DFT-HSE06 run on MgBeAl3BO8 in Pmn21 finished: computed VBM–CBM gap = 8.2 eV
r2SCAN+U run on Ni16EuBa15O32 in Pmm2 (remark: the magnetic order is undecided) finished: largest atomic magnetic moment = 6.69 Bohr magnetons, μ0M = 0.08 T, energy by which FM order is favored over the best competing order = 0.0 meV per magnetic atom
DFT-r2SCAN run on Mg4Au2O3 in P-3m1 finished: area-weighted mean surface energy from the Wulff construction = 0.81 J/m², proportion of the equilibrium particle surface occupied by the dominant facet type = 69 %, particle flatness (Wulff model) = 1.02, elongation of the equilibrium morphology = 1, sphericity Ψ of the equilibrium particle shape = 0.86, E_form (5 nm NP) = -1.938 eV atom⁻¹
DFT-r2SCAN run on D019 AlZr3 (10-10) surface finished: electron work function = 3.3 eV
DFT-r2SCAN run on AuPt7O15F (0001) surface in P31 finished: surface energy = 1.1 J/m²
DFT-r2SCAN run on GaRh3As2 (031) surface in Pnma (remark: on (031), C next to Ga, H to Rh) finished: r2SCAN dissociative adsorption energy of CH4 (adjacent fragments) = 0.19 eV
DFT-r2SCAN run on VNa2CsS4 (110) surface in I-42m (remark: perhaps lowered by a distortion) finished: surface energy = 0.3 J/m²
DFT-r2SCAN run on Sc2La2O in P4/mmm finished: K0 = 61 GPa
DFT-r2SCAN run on Bi2La4O9 in P1 finished: density ρ = 6.22 g/cm³, formation energy ΔEcp relative to the most competing phases = 96 meV/atom, E_coh = 5.88 eV atom⁻¹
DFT-r2SCAN run on Ti6CaC3O6 in P-31m finished: average volume per atom = 12 Å³ per atom
DFT-r2SCAN run on Ti10Nb2Mo4N15 in I4/mmm finished: magnetization M = 0.0 Bohr magnetons per atom
r2SCAN+U run on Au6PtCo5O12 in P-31m finished: magnetization M = 0.5 Bohr magnetons per atom
DFT-r2SCAN run on ScGa3O6 in Pna21 finished: density ρ = 5.41 g/cm³, formation energy ΔEcp relative to the most competing phases = 23 meV/atom, E_coh = 5.47 eV atom⁻¹
DFT-r2SCAN run on PdNiMo in Pmmn finished: enthalpy of formation = 0.0 eV atom⁻¹
DFT-r2SCAN run on BiBTeO5 in P-1 finished: density ρ = 5.98 g/cm³, formation energy ΔEcp relative to the most competing phases = 135 meV/atom, E_coh = 4.64 eV atom⁻¹
DFT-HSE06 run on Na2Si3O7 in P-421m finished: computed smallest direct band-gap energy Eg,dir = 6.63 eV
DFT-r2SCAN run on C15 Co2Nb in Fd-3m, O interstitial defect (O_i) finished: M_tot(host cell + one O atom) − M_tot(host cell) = 0.16 Bohr magnetons
DFT-r2SCAN run on Pd2SrAs2 (111) surface in P4/nmm finished: electron work function = 3.9 eV
r2SCAN+rVV10 run on CdK2Te2 in Ibam, neutral Cd vacancy (VCd) finished: change in total supercell magnetisation on introducing a vacancy = 0.00 Bohr magnetons
r2SCAN+rVV10 run on In2CuAgTe4 in I-42m finished: density ρ = 5.99 g/cm³, E_coh = 3.13 eV atom⁻¹
the study of doping limits (r2SCAN+rVV10, against HSE06's band edges) run on InGaTe2 in R3m finished: p-type pinning energy relative to the VBM = -0.84 eV, n-type doping limit below the conduction band minimum = -0.27 eV
DFT-r2SCAN run on spinel Al2CdS4 finished: enthalpy of formation = -1.1 eV atom⁻¹
DFT-r2SCAN run on HfNbSi2N5 in R3m finished: computed VBM–CBM gap = 0.8 eV
derived from the study of a defect (r2SCAN, against HSE06's band edges), and from the study of self-trapping (r2SCAN, with the carrier's self-interaction removed) run on VBi25O40 in C2, H interstitial defect (H_i) finished: ΔE for replacing h⁺ with H⁺ = -0.93 eV
HISS run on Al2Be12Mg3N12 in P-31m finished: band gap calculated with HISS = 6.34 eV
DFT-r2SCAN run on MoTa8N15 in C2/m finished: largest atomic magnetic moment = 0.42 Bohr magnetons, μ0M = 0.00 T, energy by which FM order is favored over the best competing order = -5 meV per magnetic atom
DFT-r2SCAN run on WZ InP (10-10) surface finished: CH4 adsorption energy ΔE_ads in the molecular state from r2SCAN = -0.10 eV
r2SCAN+rVV10 run on AlNiTe2 (0001) surface in P-3m1, spin-unpolarized finished: surface energy = 0.1 J/m²
DFT-r2SCAN run on Al3O3(PO4) in C2, (310) surface finished: surface energy = 1.0 J/m²
learned potential, on a structure that it relaxed and DFT didn't run on Pd5Se4 (010) surface in P21/c, slab: large finished: E_ads(C) from an ML potential on its own relaxed geometry without DFT relaxation = 4.05 eV, CH3 adsorption energy from a machine learning potential (structure relaxed with that potential, not DFT) = 0.85 eV, MLIP-predicted ΔE_C* − ΔE_CH3* on a structure relaxed with the MLIP only = 3.21 eV
DFT-r2SCAN run on AlRe3Sc2 (10-13) surface in P63/mmc finished: surface energy = 2.4 J/m²
DFT-r2SCAN run on Hg2Sc3N2 in R-3m finished: shear modulus of elasticity = 58 GPa, Young's modulus of elasticity = 148 GPa